Computed values

* W₂Ir₉Pd [#123]: DFT-r2SCAN ωp 5.16 eV, RMS Fermi velocity 5.19 ×10⁵ m/s, product of resistivity and mean free path 10.3 ×10⁻¹⁶ Ω m², smallest intraband plasma frequency 3.51 eV, highest plasma frequency ωp in any direction 5.81 eV, figure of merit ρλ along the optimal transport axis 8.19 ×10⁻¹⁶ Ω m²
* Nb₅VSn₂ [#115]: DFT-r2SCAN ωp 2.04 eV, RMS Fermi velocity 1.77 ×10⁵ m/s, product of resistivity and mean free path 24.0 ×10⁻¹⁶ Ω m², smallest intraband plasma frequency 2.02 eV, highest plasma frequency ωp in any direction 2.06 eV, figure of merit ρλ along the optimal transport axis 24.0 ×10⁻¹⁶ Ω m²
* Y₅NbRu₆ [#71]: DFT-r2SCAN ωp 5.29 eV, RMS Fermi velocity 6.24 ×10⁵ m/s, product of resistivity and mean free path 11.5 ×10⁻¹⁶ Ω m², smallest intraband plasma frequency 4.87 eV, highest plasma frequency ωp in any direction 5.81 eV, figure of merit ρλ along the optimal transport axis 9.74 ×10⁻¹⁶ Ω m²
* Y₂ScRh₃ [#65]: DFT-r2SCAN ωp 4.51 eV, RMS Fermi velocity 6.10 ×10⁵ m/s, product of resistivity and mean free path 15.6 ×10⁻¹⁶ Ω m², smallest intraband plasma frequency 4.03 eV, highest plasma frequency ωp in any direction 4.79 eV, figure of merit ρλ along the optimal transport axis 14.1 ×10⁻¹⁶ Ω m²
* PtAu₂Ga₆ [#71]: DFT-r2SCAN ωp 7.23 eV, RMS Fermi velocity 9.65 ×10⁵ m/s, product of resistivity and mean free path 10.4 ×10⁻¹⁶ Ω m², smallest intraband plasma frequency 7.06 eV, highest plasma frequency ωp in any direction 7.42 eV, figure of merit ρλ along the optimal transport axis 9.87 ×10⁻¹⁶ Ω m²
* Mg2Ir2Zn [Immm]: DFT-r2SCAN ωp 4.56 eV, RMS Fermi velocity 5.65 ×10⁵ m/s, product of resistivity and mean free path 14.9 ×10⁻¹⁶ Ω m², smallest intraband plasma frequency 2.03 eV, highest plasma frequency ωp in any direction 5.59 eV, figure of merit ρλ along the optimal transport axis 10.3 ×10⁻¹⁶ Ω m²
* Mg₅Ag₅Zn₂ [#166]: DFT-r2SCAN ωp 6.80 eV, RMS Fermi velocity 10.8 ×10⁵ m/s, product of resistivity and mean free path 12.0 ×10⁻¹⁶ Ω m², smallest intraband plasma frequency 5.56 eV, highest plasma frequency ωp in any direction 7.34 eV, figure of merit ρλ along the optimal transport axis 10.6 ×10⁻¹⁶ Ω m²
* Ba₄As₂P [#122]: r²SCAN+rVV10 ωp 1.33 eV, RMS Fermi velocity 1.46 ×10⁵ m/s, product of resistivity and mean free path 47.9 ×10⁻¹⁶ Ω m², smallest intraband plasma frequency 1.33 eV, highest plasma frequency ωp in any direction 1.34 eV, figure of merit ρλ along the optimal transport axis 47.5 ×10⁻¹⁶ Ω m²
* PdCuIn₄ [#97]: DFT-r2SCAN ωp 7.41 eV, RMS Fermi velocity 10.3 ×10⁵ m/s, product of resistivity and mean free path 9.88 ×10⁻¹⁶ Ω m², smallest intraband plasma frequency 7.13 eV, highest plasma frequency ωp in any direction 7.55 eV, figure of merit ρλ along the optimal transport axis 9.77 ×10⁻¹⁶ Ω m²
* LaMn₂C₂ [#70]: DFT-r2SCAN ωp 2.07 eV, RMS Fermi velocity 2.13 ×10⁵ m/s, product of resistivity and mean free path 26.4 ×10⁻¹⁶ Ω m², smallest intraband plasma frequency 1.87 eV, highest plasma frequency ωp in any direction 2.19 eV, figure of merit ρλ along the optimal transport axis 23.6 ×10⁻¹⁶ Ω m²
* CoPt₂Al₄ [#166]: DFT-r2SCAN ωp 4.02 eV, RMS Fermi velocity 7.14 ×10⁵ m/s, product of resistivity and mean free path 23.8 ×10⁻¹⁶ Ω m², smallest intraband plasma frequency 3.18 eV, highest plasma frequency ωp in any direction 4.39 eV, figure of merit ρλ along the optimal transport axis 19.4 ×10⁻¹⁶ Ω m²
* Pd2PtSn4 [R-3m]: DFT-r2SCAN ωp 6.29 eV, RMS Fermi velocity 10.1 ×10⁵ m/s, product of resistivity and mean free path 12.9 ×10⁻¹⁶ Ω m², smallest intraband plasma frequency 4.80 eV, highest plasma frequency ωp in any direction 6.92 eV, figure of merit ρλ along the optimal transport axis 10.6 ×10⁻¹⁶ Ω m²